Computed values

formula	system	functional	remark	base-10 logarithm of the unimolecular rate constant from the adsorbed state in s⁻¹ at 250 °C
OH-terminated amorphous SiO2 (4.1 OH nm⁻²)	reaction O-[C3H9Si]* + ZnEt2 → O-ZnEt* + [C3H9Si]Et (ZnEt2 = diethylzinc) at a full inhibitor layer of (dimethylamino)trimethylsilane (bound by SiMe3(NMe2) + H* → SiC3H9* + C2H7N; 2.8 per nm²), less one molecule per cell,, 10 Pa gas pressure, 1.45 nm² cell	transition-state theory on optB88-vdW//r2SCAN+rVV10	not checked against measurements; one patch of a glass that a learned potential made; the slab has a lower form; with estimated vibrations	-10.7
amorphous HfO2 with 6.7 OH per nm²	reaction [C4H9O3P]H* + Hf(NMe2)4 → [C4H9O3P]Hf(NMe2)3* + HNMe2 (Hf(NMe2)4 = tetrakis(dimethylamido)hafnium) at a full inhibitor layer of butylphosphonic acid (bound by BuPO3H2 + OH* → PC4H10O3* + H2O; 3.3 per nm²), less one molecule per cell,, 1.19 nm² cell, gas at 10 Pa	transition-state theory on HSE06-D3(BJ)//r2SCAN+rVV10	not checked against measurements; from a constrained structure, not a true saddle; one patch of a glass that a learned potential made; the top may be a constrained point on the way into the layer; the true top may be higher; with estimated vibrations	3.0
a-Si3N4 slab terminated by NH2 (4.3 nm⁻²) and NH (4.3 nm⁻²)	reaction Ru(PhEt)(Et-chd) → Ru(PhEt)* + Et-chd (Ru(PhEt)(Et-chd) = (1-ethyl-1,4-cyclohexadiene)(ethylbenzene)ruthenium) at a full inhibitor layer of acetylacetone (enol) (bound by Hacac + NH2* → C5H7O2* + NH3; 3.4 per nm²), less one molecule per cell,, 10 Pa gas pressure, 1.16 nm² cell	transition-state theory on optB88-vdW//r2SCAN+rVV10	not checked against measurements; from a constrained structure, not a true saddle; its edge-sharing tetrahedra may be unusually reactive; one patch of a glass that a learned potential made; the slab has a lower form; with estimated vibrations	6.7
bare tungsten(110)	reaction Mo(NtBu)2(NMe2)2 → Mo(NtBu)(NMe2)2* + NtBu* (Mo(NtBu)2(NMe2)2 = bis(tert-butylimido)bis(dimethylamido)molybdenum) at a full inhibitor layer of butanethiol (bound by BuSH → C4H9* + S* + ½ H2; 2.7 per nm²), 10 Pa gas pressure, 1.48 nm² cell	transition-state theory on rev-vdW-DF2//r2SCAN+rVV10	not checked against measurements; from a constrained structure, not a true saddle; the inhibitors move aside, over an unknown barrier; with estimated vibrations	-12.8
OH-terminated amorphous Al2O3 (7.2 OH nm⁻²)	reaction PH2(tBu) → PH(tBu)* + H* (PH2(tBu) = (tert-butyl)phosphine), 10 Pa gas pressure, 1.11 nm² cell	transition-state theory on rev-vdW-DF2//r2SCAN+rVV10	this method missed its lab check on sticking probabilities; one patch of a glass that a learned potential made; the slab has a lower form; with estimated vibrations	-9.3
bare Ru(0001)	reaction [C4H9S]* + HfCp2Cl2 → Cl* + [C4H9S]Hf(C5H5)2Cl (HfCp2Cl2 = dichlorobis(cyclopentadienyl)hafnium) at a full inhibitor layer of butanethiol (bound by BuSH → C4H9S* + ½ H2; 5.7 per nm²), less one molecule per cell,, 1.57 nm² cell, gas at 10 Pa	transition-state theory on optB88-vdW//r2SCAN+rVV10	not checked against measurements; a higher saddle may lie on the way; from a constrained structure, not a true saddle; with estimated vibrations	-18.6